Computed values

formula; symmetry; functional; ΔEf [eV atom⁻¹]
lithium magnesium germanate; Pc; DFT (r2SCAN); -2.36
lithium zinc phosphide; F-43m; DFT (PBE); -0.57
LiB6C; Amm2; DFT (PBE); -0.25
LiBiAc2I6; Cm; r²SCAN+D4; -1.52